With r²SCAN, we obtain for an O atom (bonded to 3 In and 1 Ga; 3.91 Å from the defect) at an O vacancy (charge 0; the missing O was bonded to 2 In and 1 Zn; nearest metals In at 1.8 Å, Zn at 2.1 Å, In at 2.5 Å, Ga at 3.1 Å and Ga at 3.6 Å) in low-density amorphous InGaZnO4 (5.24 g/cm³) (remark: such values missed their lab check; a learned potential made the glass; the sign means little, as η is near 1) a quadrupole coupling C_Q of ¹⁷O of -2.28 MHz and a field-gradient asymmetry η of 0.92.
Calculations on an O atom (bonded to 3 Zn; to 4 Zn without the defect; 1.61 Å from the defect) at interstitial H (charge -1; as a hydroxyl; nearest metals Zn at 2.3 Å, Zn at 2.3 Å, Zn at 2.6 Å, Zn at 2.7 Å and Zn at 2.9 Å) in amorphous In-Zn oxide (In:Zn = 1:5) with LAK on r2SCAN geometries (remark: such values missed their lab check; a learned potential made the glass; it may ionize in a larger cell; metals trap two of the electrons, and in HSE06 such forms are almost never as stable as charge +1; the sign means little, as η is near 1) yield a quadrupole coupling C_Q of ¹⁷O of 3.23 MHz.
Calculations on an O atom (bonded to 2 In and 2 Zn; 2.80 Å from the defect) (the lower in coupling of 2 such) at an O vacancy (charge +2; the missing O was bonded to 1 Ga and 3 Zn; nearest metals Ga at 1.8 Å, Zn at 2.0 Å, Zn at 2.2 Å, Zn at 2.7 Å and In at 3.6 Å) in amorphous In-Ga-Zn oxide (In:Ga:Zn = 2:1:2) with HSE06 on r2SCAN geometries (remark: such values missed their lab check; a learned potential made the glass) yield a quadrupole coupling C_Q of ¹⁷O of 1.53 MHz.
Calculations on an O atom (neighbours Ga at 1.82 Å (which has 4 O), Ga at 1.89 Å (4 O), Zn at 1.93 Å (4 O); 3.48 Å from the defect) at interstitial H (charge -1; as H on metal; nearest metals Zn at 1.7 Å, Zn at 1.7 Å, Zn at 2.8 Å, Ga at 2.8 Å and Zn at 3.1 Å) in amorphous ternary oxide containing gallium and zinc in a mole ratio of 1 to 2 with r²SCAN (remark: such values missed their lab check; a learned potential made the glass; usually not the lowest form at this charge) yield a quadrupole coupling C_Q of ¹⁷O of 6.03 MHz and a field-gradient asymmetry η of 0.28.